DFT results

optB88-vdW//rev-vdW-DF2 predicts that the dissociation of adsorbed BO into adsorbed B and O on Al/Ir-terminated IrAl(110) (remark: the same calculation in rev-vdW-DF2 missed its lab check) has an activation energy from the adsorbed reactant of 1.84 eV.
ωB97X-D3(BJ) gives gaseous SiH2(OEt)2⁺ (doublet, cation of: diethoxysilane) an O–Si–O interatomic angle of 102 degrees.
ωB97M-V//ωB97X-D3(BJ) gives the gas-phase ion-pair formation e⁻ + La(vinyl)Cl2 → LaCl2⁺ + C2H3⁻ + e⁻ (remark: not checked against measurements) a thermochemical threshold Eth(0 K) of 8.70 eV.
scalar-relativistic CCSD(T) gives a single gas-phase pair of neutral Mg and Co atoms (head-on approach along the lowest potential curve found, at the stated c.m. energy) (remark: not checked against measurements; less sure, as one determinant describes the pair poorly) a r_min(E = 10 eV) of 1.404 Å and a r_min(E = 30 eV) of 1.124 Å.
rev-vdW-DF2 gives the reaction TiBr2* → TiBr* + Br* on Al-terminated γ-TiAl(110) (remark: this method puts whole depositions too far uphill) a reaction energy E_rxn, non-interacting separate adsorbates of 0.72 eV.
HISS predicts that a Si dangling bond (backed by three N) near the interface of SiO2 on Si3N4 (6.8 Å into the amorphous Si3N4 from interface 1, Fermi level at the VBM of amorphous Si3N4, against H2 molecules) (remark: one site in one model; not checked against measurements) has a formation energy of the charge state +1 defect from the hydrogen-passivated site of -2.55 eV.
rev-vdW-DF2 on r²SCAN+rVV10 geometries predicts that one Cd atom on free-standing graphene with a divacancy whose 4 rim atoms are replaced by O (remark: not checked against measurements) has an activation energy for penetration of the sheet from the site where it lands of 2.91 eV.
B2GP-PLYP-D3(BJ)//ωB97X-D3(BJ) predicts that the gas-phase ion-pair formation e⁻ + AlMe2(PH3) → AlMe(PH3)⁺ + CH3⁻ + e⁻ (remark: not checked against measurements) has a thermochemical threshold Eth(0 K) of 8.70 eV.
ωB97M-V//ωB97X-D3(BJ) gives the gas-phase dissociation SnCl2(py)⁺ → SnCl(py)⁺ + Cl (py: pyridine) (remark: not checked against measurements) a reaction energy for dissociation at 0 K of 1.66 eV.
rev-vdW-DF2 gives SiCl3N(CH3)2* dissociation to N(CH3)2* + SiCl3* over the Ru/Si-terminated CsCl-type RuSi(110) slab (remark: not checked against measurements) a reaction energy E_rxn, non-interacting separate adsorbates of -0.57 eV.
GGA-PBEsol predicts that Ca-site Cl (ClCa) in Al4Ca in I4/mmm, #139 (remark: not checked against measurements) has a formation energy above that of the most favorable Cl site, at the Al-rich extreme where the formation energy of a native defect falls to zero of 0.00 eV, a formation energy above that of the most favorable Cl site, at the Ca-rich extreme where the formation energy of a native defect falls to zero of 1.86 eV and a formation energy relative to the most stable Cl site, at the midpoint of the chemical potential range of 0.56 eV.
rev-vdW-DF2 predicts that solid Mo(C8H10)(CO)3 (C8H10 has SMILES Cc1cccc(C)c1) (molecular crystal, P21/m symmetry, primitive-cell Z = 2, hypothetical structure with the Cr analogue as template) has a mass density of 1.758 g/cm3, a unique-axis lattice constant of 12.817 Å and a frequency of the lowest optical mode at the Γ point of 27 cm^-1.
ωB97M-V//r²SCAN+rVV10 gives GaEt3 adsorbed on Si(100)-(2×1), with one NH2 and one H on each dimer, and every NH2 on the same side of the row (coverage 0.85 × 10¹⁴ cm⁻², molecular state) (remark: not checked against measurements) a binding energy to the surface (negative if bound) of -1.16 eV.
GGA-PBEsol gives the band of the bend of GeH bonded to two Ge and Si (2 modes per cell) at the reacting site after the step Si-H* + Hf(NMe2)4 → Si-Hf(NMe2)3* + HNMe2 on hydrogen-covered (100) face of Si0.5Ge0.5 (2×1 phase, one H bound to each dimer atom) (1.2 nm² supercell) (remark: not checked against measurements; one random arrangement of the alloy; the product may have lower forms; rough, from few k-points) a per-cell infrared absorption intensity summed over x and y in the surface plane of 850 km/mol.
a collision-limit estimate on PBE0-D3(BJ) predicts that the gas-phase reaction GaEt3(PMe3) → GaEt3 + PMe3 (remark: not checked against measurements) has a log10 of an upper bound on the high-pressure rate constant in s⁻¹ at 200 °C of 9.3, a log10 of an upper bound on the high-pressure rate constant in s⁻¹ at 300 °C of 11.0 and a log10 of an upper bound on the high-pressure rate constant in s⁻¹ at 400 °C of 12.1.
rev-vdW-DF2//r²SCAN+rVV10 gives the reaction Ru(tmm)(CO)3 → Ru(tmm)(CO)2* + CO* (Ru(tmm)(CO)3 = tricarbonyl(trimethylenemethane)ruthenium) at a full inhibitor layer of bis(dimethylamino)dimethylsilane (bound by SiMe2(NMe2)2 → SiC6H17N2* + ½ H2; 0.7 per nm²) on pristine Co(0001) (1.47 nm² surface unit cell) (remark: not checked against measurements) a reaction energy from the separated reactants to the adsorbed products of -2.55 eV.
HSE06 on r²SCAN geometries predicts that an O atom (bonded to 3 In and 1 Zn at 2.01 to 2.38 Å) in amorphous In-Zn oxide (In:Zn = 1:1) (defect-free, quenched sample 2) (remark: such values missed their lab check; a learned potential made the glass) has a ¹⁷O C_Q of -4.20 MHz.
ωB97M-V/SMD//B3LYP-D4 predicts that the first transition state in the aqueous oxidation of the Si-Si bond of Si(OH)3-SiH3 (a cluster model of silicon) by H2O2 (2 further explicit waters, etchant at 1 mol/L, multistep oxidation; at this point: Si-O forms and 2 H transfers) has a bond order (Wiberg) of the Si–Si linkage to the departing fragment of 0.83, an IAO charge on the central Si atom of 1.52 e, an IAO partial charge of the leaving silicon atom of 0.26 e and a Wiberg index for the partially formed Si-O bond of 0.46.
TASK on r²SCAN geometries predicts that nitrogen-doped 4H-SiC (P6_3mc) with [N_Si] = 7.6×10²⁰ cm⁻³ (1.56% of that sublattice) (neutral dopant in a periodic supercell, quasi-cubic site with 4 C neighbors, undoped r2SCAN lattice parameters, Cs site symmetry, without SOC) (remark: not checked against measurements; another form is close in energy, and other methods may prefer it; other states lie between the host-like edges) has a computed dopant-induced band-gap change ΔEg between host-derived band edges of -0.098 eV.
ωB97M-V//ωB97X-D3(BJ) gives the gas-phase dissociation ZrCl4(NCMe) → ZrCl3(NCMe) + Cl (NCMe: acetonitrile) (remark: not checked against measurements) a bond cleavage energy at 0 K of 4.63 eV.
optB88-vdW//rev-vdW-DF2 predicts that SiF4* → SiF3* + F* on Ir(211) precovered with 16.4 Si/nm² (1.09 nm² surface supercell) (remark: the same calculation in rev-vdW-DF2 missed its lab check on clean surfaces' barriers; the surface itself rearranges; the layer rearranges into a lower form than its reference; the layer is metastable) has an activation energy from the adsorbed reactant of 0.98 eV and an Ea of the reverse step, with the products adsorbed apart as the reference of 1.70 eV.
HSE06 ΔSCF on r²SCAN+rVV10 geometries predicts that a Cl atom (in Cl3GaHHfO2; bonded to Hf; one of 3 alike) of the adsorbed product of the step Ga-O-H* + HfCl4 → Ga-O-HfCl3* + HCl (earlier: GaMe3 binds at O-H and loses Me as CH4, then H2O replaces the grafted group's Me with OH, releasing CH4 (twice)) on α-cristobalite SiO2(101) with 4.9 single silanols per nm² (coverage 0.61 per nm²) (remark: its lab check passed, but had no case like this; the product may have lower forms) has a Cl 2p3/2 core-electron binding energy (CEBE) from the adsorbate-free substrate's vacuum level on a scale anchored to one measured line of 204.35 eV.
r²SCAN+rVV10//rev-vdW-DF2 gives Ru(chd)(CO)3 adsorbed on Ru(0001) precovered with 5.0 O per nm² (1.59 nm² cell, chd: 1,3-cyclohexadiene) (remark: the same calculation in rev-vdW-DF2 missed its lab check on clean surfaces) a ΔE_ads (negative for stable adsorption) of -3.63 eV and a shift in adsorption energy vs. the clean surface (positive if weaker) of 0.76 eV.
HSE06 on r²SCAN geometries gives an In atom (neighbours O at 2.11, 2.12, 2.14 and 2.19 Å; nearest metal Zn at 3.08 Å; 1.71 Å from the defect) with the most spin in its sphere at an O vacancy (charge +1; the missing O was bonded to 4 In; nearest metals In at 1.7 Å, In at 2.2 Å, In at 2.3 Å, In at 2.4 Å and Zn at 3.7 Å) in amorphous oxide with a metal composition of In:Ga:Zn = 5:1:6 (remark: a learned potential made the glass; it may ionize in a larger cell; this form is never the stable one in HSE06) an atomic s spin population ρs in the PAW sphere of 0.087 electrons, a p component of the local spin magnetization in the PAW sphere of 0.042 electrons and an on-site d spin population (PAW sphere) of 0.007 electrons.
scalar-relativistic LDA predicts that a single gas-phase pair of neutral Ca and Hf atoms (head-on approach along the lowest potential curve found, at the stated c.m. energy) (remark: not checked against measurements; lacks spin-orbit coupling, which matters here) has a r_min(E = 1 eV) of 2.019 Å, a r_min(E = 3 eV) of 1.849 Å, a r_min(E = 10 eV) of 1.607 Å, a r_min(E = 30 eV) of 1.354 Å and a r_min(E = 100 eV) of 1.071 Å.
RPBE predicts that a 3-atom Al cluster on bare TiN(100) (unreacted with the surface) (remark: the same calculation in r2SCAN+rVV10 missed its lab check) has an energy of the heaped or upright form less the flat-lying form of 0.72 eV.
PBE0-D3(BJ) gives gaseous TeMe(hmds) (hmds: bis(trimethylsilyl)amido) a dipole moment of the molecule, μ of 0.79 D, a HOMO energy, E_HOMO of -5.85 eV, a computed E_LUMO − E_HOMO of 4.99 eV, a zero-point vibrational energy (ZPVE) of 697.0 kJ/mol, a S°(298 K) of 595 J/(mol K) and a harmonic wavenumber of the strongest infrared band of 983 cm^-1.
RPBE + transition-state theory with r²SCAN vibrations gives the Hf vacancy on Si-terminated C49 HfSi2(021) (surface reconstruction not considered) (remark: the same calculation in r2SCAN missed its lab check on pure metals' adatoms; its lowest form is Si vacancy plus Hf vacancy plus Si adatom; a lower path may exist; a lower form of the defect may exist; another, rearranged cut of this plane is lower; this ideal face wouldn't be stable in equilibrium) a log10[Dd (cm²/s)] along [100] at T = 300 °C of -24.6, a log10 of the surface-layer thickness–diffusivity product for mass transport (δD, cm^3 s^-1), 100 °C, along [100], at exact stoichiometry of -57.8, a log10 of the surface-layer thickness–diffusivity product for mass transport (δD, cm^3 s^-1), 300 °C, along [100], at exact stoichiometry of -40.5 and a log10 of the surface-layer thickness–diffusivity product for mass transport (δD, cm^3 s^-1), 400 °C, along [100], at exact stoichiometry of -35.7.
optB88-vdW//rev-vdW-DF2 predicts that ZnBr2 in I41/acd, #142 (remark: not checked against measurements) has an enthalpy of formation at 298 K from solid Zn and Br2 gas at 1 bar (harmonic approximation) of -1.140 eV/atom.
HSE06 gives a V_O–2H complex near the a-Al2O3/bixbyite In2O3(001) interface (a-Al2O3 side of interface 1, d = 1.9 Å) (remark: one site in one model; one charge is only metastable; the passivant doesn't stay bonded at the defect; includes a wider rearrangement of the stack; this method missed its lab check) a charge-transition level (+4/+2) above the valence band edge of bixbyite In2O3 of 2.87 eV.
PBEsol + Boltzmann transport with a constant mean free path gives Zr5ZnSb3 in P63/mcm (r2SCAN structure) (remark: the same calculation in r2SCAN missed its lab check) an apparent carrier concentration from the magnitude of the mean Hall coefficient at 295 K of 2.62 ×10²² cm⁻³ and a Hall mobility per nanometre of carrier mean free path (T = 295 K) of 0.906 cm²/(V s).
dielectric-dependent range-separated hybrid r²SCAN predicts that interstitial N inside the layer in free-standing monolayer WSi2N4 (remark: the same atoms are lower as another defect; an unsure charge correction; such values missed their lab check) has a trap level Et − Ev (-/2-) of 3.40 eV, a trap depth Ec − Et (-/2-) of -0.14 eV and a (-1/-2) charge transition level relative to the vacuum level of -2.39 eV.